Simulation summary

With r2SCAN, we obtain for GaRbPH (space group P3m1) an average vibrational frequency of the rubidium atoms of 74 cm^-1, an average vibrational frequency of the gallium atoms of 164 cm^-1, an average vibrational frequency of the phosphorus atoms of 264 cm^-1 and an average vibrational frequency of the hydrogen atoms of 1045 cm^-1.

Calculations on ScGd₃O₆ (space group R-3) with PBEsol yield a static relative permittivity of 15.3.

Calculations on Ga₂Sr₃N₄ (space group C2/c) with r2SCAN yield an average vibrational frequency of the strontium atoms of 135 cm^-1, an average vibrational frequency of the gallium atoms of 223 cm^-1 and an average vibrational frequency of the nitrogen atoms of 425 cm^-1.

Calculations on AgYS₂ (space group P3m1) with r2SCAN yield a largest longitudinal piezoelectric stress constant of 0.53 C/m², an abs(dh) of 0.5 pC/N, a highest electromechanical coupling constant K² (thickness mode) of 2.2 % and a maximum clamped-film piezoelectric constant e31,f of 0.77 C/m².

Calculations on AuBa₂Sb (space group Fm-3m) with r²SCAN + SOC (remark: The undoped crystal's own electrons and holes change the coefficient by 10 μV/K or more up to 10¹⁹ per cm³ at 900 K, and the second set's often at heavier doping and lower temperature too. Those values hang on the gap, and on giving electrons and holes the same relaxation time. r2SCAN usually makes a gap too narrow. HSE06 gives these bands a gap of 0.90 eV) yield a σ/τ at zero doping and T = 600 K of 0.0069 ×10¹⁸ per Ω m s and a σ/τ at zero doping and T = 900 K of 0.18 ×10¹⁸ per Ω m s.

Calculations on beta-GaTe with r²SCAN+rVV10 and r²SCAN yield a dimensionless Fröhlich coupling strength for electrons of 0.223, an electron polaron binding energy Ep of 5.5 meV, a conduction-band polaron mass of 0.27 m_0, a dimensionless Fröhlich hole–phonon coupling constant of 0.272, an Eb (hole polaron) of 6.8 meV and a h⁺ polaron eff. mass of 0.27 m_0.

Calculations on conduction-band electrons in KBN₂H₆ (space group P2₁) with HSE06 + SOC yield a thermopower S with 1e+18 carriers/cm³ at 300 K of -589 μV K⁻¹, a thermopower S with 1e+19 carriers/cm³ at 300 K of -391 μV K⁻¹, a thermopower S with 1e+20 carriers/cm³ at 300 K of -203 μV K⁻¹ and a thermopower S with 1e+21 carriers/cm³ at 300 K of -64 μV K⁻¹.

Calculations on Bi₂La₄O₉ (space group P1) with r2SCAN yield a dimensionless Fröhlich coupling strength for electrons of 3.87, an electron polaron binding energy Ep of 225 meV, a conduction-band polaron mass of 4.3 m_0, a dimensionless Fröhlich hole–phonon coupling constant of 7.09 and an average LO phonon energy of 55 meV.

Calculations on SrLaCuSe3 (space group Cmcm) with r²SCAN and r²SCAN+rVV10 yield a frequency of the highest polar LO mode of 214 cm^-1.

With r²SCAN + SOC, we obtain for holes in Sr2SiSe2S2 (space group P21/m) a thermopower S with 1e+18 carriers/cm³ at 600 K of 588 μV K⁻¹, a thermopower S with 1e+19 carriers/cm³ at 600 K of 391 μV K⁻¹, a thermopower S with 1e+20 carriers/cm³ at 600 K of 205 μV K⁻¹ and a thermopower S with 1e+21 carriers/cm³ at 600 K of 61 μV K⁻¹.

Calculations on In₂ScS₄ (space group Imma) with r2SCAN yield a root-mean-square displacement of scandium atoms along a at 298 K of 0.107 Å, an rms displacement of Sc along the b axis at 298 K of 0.114 Å, a square root of the c-axis mean-square displacement (MSD) of Sc at 298 K of 0.108 Å, a root-mean-square displacement of indium atoms along a at 298 K of 0.115 Å, an rms displacement of In along the b axis at 298 K of 0.118 Å and a square root of the c-axis mean-square displacement (MSD) of In at 298 K of 0.118 Å.

With r2SCAN, we obtain for In₂Ag₂SiS₆ (space group Cc) a refractive index nb (E ∥ b) of 2.374, a refractive index with the optical electric field at polar angle 63° from the z-axis and azimuthal angle 0° from the x-axis of 2.431 and a refractive index with the optical electric field at polar angle 27° from the z-axis and azimuthal angle 180° from the x-axis of 2.448.

With r²SCAN + SOC, we obtain for electrons in alpha-MgCl2 (space group R-3m) a thermopower S with 1e+18 carriers/cm³ at 900 K of -515 μV K⁻¹, a thermopower S with 1e+19 carriers/cm³ at 900 K of -319 μV K⁻¹ and a thermopower S with 1e+20 carriers/cm³ at 900 K of -141 μV K⁻¹.

With r²SCAN+rVV10, we obtain for C3H3CsN2O3S (space group P21/c) (remark: without LO-TO splitting) a highest Γ-point phonon frequency of 3316 cm^-1.

Calculations on SnCaS₂ (space group P2₁/m) (temp. 300 K) with r²SCAN+rVV10 yield a median group velocity vg of the heat carriers in the most thermally resistive direction of 1.7 km s⁻¹ and a median lifetime of heat-carrying phonons along the direction of lowest thermal conductivity of 10 ps.

With r2SCAN, we obtain for Mg₃PN (space group R-3c) a K0 of 97 GPa.